Simulation summary

Ga–AlGaSb2 (001) interface by r²SCAN -> interface energy 0.49 J/m²
ZrRh3–GaP (110) interface by r²SCAN -> interface energy -0.25 J/m²
Zr5Pb3–Ge (001) interface by r²SCAN -> interface energy -0.34 J/m²
Hf5Sn3–6H-SiC (000-1) interface by r²SCAN -> interface energy 1.50 J/m²
ErS–4H-SiC (000-1) interface by r²SCAN -> interface energy 1.42 J/m²
Ir2Si–Si (110) interface, with segregated Sc by r²SCAN -> interface energy -0.99 J/m²
PdCu3 on GaAs(110) by r²SCAN -> interface energy 0.89 J/m²
La–4H-SiC (000-1) interface by r²SCAN -> interface energy 0.98 J/m²
Zr–CdSe (000-1) interface by r²SCAN -> interface energy -1.29 J/m²
NbCr2–4H-SiC (0001) interface by r²SCAN -> interface energy 1.85 J/m²
YSb–BP (001) interface by r²SCAN -> interface energy 0.95 J/m²
NbAl3–AlGaN2 (10-10) interface by r²SCAN -> interface energy 1.63 J/m²
Cr3Ge on InAs(001) by r²SCAN -> interface energy 1.41 J/m²
Er5Si3 on Si(001), with segregated Ge by r²SCAN -> interface energy 0.39 J/m²
MoP–Ge (001) interface by r²SCAN -> interface energy 1.23 J/m²
ZrGe on Ge(111) by r²SCAN -> interface energy 0.60 J/m²
ZrIr2–4H-SiC (000-1) interface by r²SCAN -> interface energy 1.31 J/m²
TiPt8–InGaAs2 (001) interface by r²SCAN -> interface energy 0.36 J/m²
VB2–Ge (001) interface by r²SCAN -> interface energy 1.86 J/m²
Ni2Si–AlGaAs2 (001) interface by r²SCAN -> interface energy 1.56 J/m²
V2Ga5–AlN (0001) interface by r²SCAN -> interface energy 1.95 J/m²
LaS–6H-SiC (0001) interface by r²SCAN -> interface energy 2.14 J/m²
TiNi3–diamond (111) interface by r²SCAN -> interface energy 3.40 J/m²
RhSi–Ge (110) interface by r²SCAN -> interface energy 0.93 J/m²